* YAlO3 (yttrium monoaluminate) (space group Pnma, #62), neutral vacant Y site (VY), at the Y-rich extreme: r2SCAN E_f (unrelaxed) 15.21 eV, Δμ_tot 3 μB
* BaAu2SnS4 (space group C2221), Cr on Sn's site: r2SCAN+rVV10 with HSE06 band edges (remark: further charges may be stable) 300 K emission peak width (FWHM) for capture of a VBM hole by the -1 charge state 0.35 eV
* YCuTeS (space group P21/c, #14), Mg substitutional on Y (MgY), growth conditions most conducive to defect formation: r2SCAN with HSE06 band edges formation energy at the VBM for charge state 0 1.41 eV, formation energy at the VBM for charge state -1 1.42 eV
* C15 GdRh2(311) slab, outermost layer a half-occupied layer of Rh, subsurface Gd: r2SCAN isotropic part of the surface stress tensor (positive for tension) 2.3 N/m